DFT results

Calculations on tetragonal Ti$_6$CoCu [I4/mmm, #139] with r2SCAN yield a unit-cell edge length a of 4.208 Å, a cell length c of 13.77 Å, a mass density of 5.579 g/cm³ and an average distance from each atom to its closest neighbor of 2.664 Å.